Computed values

Within DFT (PBEsol), a PtSeTe(11-20) slab (#156) (7.8 Å thick) is found to have a workfunction of 5.05 eV.

ordered Zn$_{0.5}$Cd$_{0.5}$Se (#115) was studied in DFT-LDA, where its bulk modulus K equals 31 GPa.

A two-dimensional crystal of TaSe$_2$ (tantalum diselenide) was studied in r2SCAN meta-GGA, where its workfunction equals 4.80 eV.

A sheet of Mo2Te3S (Cm) (2 layers) was studied in r2SCAN meta-GGA (remark: doubtful), where its CBM depth below vacuum equals 3.67 eV.

Substitutional Br on the Te site in TiPtSe$_2$Te$_2$ (#164) (dopant: Br, 25%) was studied in DFT-LDA, where its density of states N(E) averaged over approximately E$_F$ ± 0.4 eV equals 0.687 states/eV per atom, its M$_{tot}$ per cell equals 0.000 μB and its largest atomic spin magnetic moment equals 0.000 μB.

Within rev-vdW-DF2, a PdSeS(010) slab (#29) (17.6 Å thick) is found to have a workfunction of 4.51 eV.

Within rVV10, β-indium monoselenide (#194) (remark: doubtful: the gap is so narrow that the bands may be inverted) is found to have an electron effective mass m* of 0.06 m_0. Experimentally, InSe (phase not stated) has an electron mass of 0.143 m_e.

A slab cut parallel to the (11-20) plane of NbB$_2$ (niobium diboride) (~9 Å thick, outermost Nb replaced by Ta) was studied in DFT (PBEsol), where its density of states N(E) averaged over approximately E$_F$ ± 0.2 eV equals 0.287 states/eV per atom.

A slab cut parallel to the (100) plane of VO$_2$ (vanadium dioxide) (~9 Å thick, outermost O replaced by Se) was studied in DFT (PBEsol), where its density of states N(E) averaged over approximately E$_F$ ± 0.2 eV equals 0.414 states/eV per atom, its electron spin polarization in an energy window around E$_F$ equals 86.62 % and its largest atomic spin magnetic moment equals 1.075 μB.

a Ge$_2$Sc$_2$SeTe$_4$(010) slab (#8) (11.5 Å thick) was studied in rSCAN, where its VBM depth below vacuum equals 5.16 eV.

A neutral Zn-on-Se antisite in ZnN2H4Se (P21) (32-atom cell, from the pure elements) was studied in DFT (PBEsol), where its E$_{form}$ equals 4.30 eV.

an InGaS$_3$(11-20) slab (#161) (9.7 Å thick) was studied in PW91, where its CBM depth below vacuum equals 5.41 eV.

A two-dimensional crystal of GeBiSbSe$_4$ (#160) (2L) was studied in rev-vdW-DF2, where its mean nearest-neighbor separation equals 2.811 Å, its vertical height h between the lowest and highest atoms equals 23.70 Å and its average interlayer spacing equals 13.16 Å.

Within DFT (PBEsol), Li$_2$FeNi$_3$O$_8$ (#166) (remark: doubtful) is found to have a formation energy from the elements of -1.29 eV atom⁻¹.

Within DFT (PBE), a CoAgCu(010) slab (#11) (4.0 Å thick) is found to have a net spin moment of 0.61 μB per atom.

A neutral Ag-site vacancy (site 2 of 3) in Li$_3$Ag$_3$Cl$_5$Br (#156) (simulation box of 36 atoms) was studied in DFT (PBEsol), where its M$_{tot}$ per cell equals 0.996 μB and its largest atomic spin magnetic moment equals 0.091 μB.

Within DFT-LDA, the (010) facet of Si$_2$N$_2$O (disilicon dinitride oxide) (#36) (8.2 Å thick) is found to have a CBM depth below vacuum of 3.80 eV.

Within DFT (PBEsol), ScGaO$_3$ (#12) is found to have an electron effective mass m* of 0.43 m_0.

Sb4Te5Se (Pm) was studied in PET-OMAD-S+D3(BJ) (machine-learned potential), where its formation energy from the elements equals -0.13 eV atom⁻¹.

AgAu$_3$Cd$_4$Sb$_4$ (#215) was studied in PET-OMAD-S (machine-learned potential), where its θ$_D$ from elastic constants equals 133.2 K.

Within PW91, InGa$_2$AlAs$_4$ (#115) is found to have a calculated largest spacing between adjacent energy levels near the Fermi level of 0.413 eV and a calculated electronic gap between occupied and empty levels of 0.413 eV.

Substitutional In on the Ti site in Li$_4$TiO$_4$ (lithium orthotitanate) (#63) (1 out of 4) was studied in DFT (PBEsol), where its unit-cell parameter a equals 8.006 Å, its b-axis length equals 7.275 Å, its unit cell dimension c equals 6.234 Å, its ⟨d⟩ from the doped site to its 4 NNs equals 2.040 Å and its ΔV/V (per-atom volumes) equals 2.125 %.

Within DFT (PBEsol), In2CTe (R3m) (remark: doubtful) is found to have a density of states N(E) averaged over approximately E$_F$ ± 0.2 eV of 0.017 states/eV per atom.

Within DFT (PBEsol), the (11-20) surface of Cd2SeTe (P3m1) (8.9 Å film) is found to have a mean nearest-neighbor separation of 2.642 Å, a vertical distance between the film's topmost and bottommost nuclei of 7.464 Å and a shortest interatomic contact of 2.571 Å.